DFT results

Q: What does r2SCAN meta-GGA give for MnCa2As2 (Cmc2_1, no. 36)?
A: The hole effective mass along b is 0.81 m0, the hole effective mass along the c axis is 3.2 m0 and the hole effective mass along a is 3.8 m0.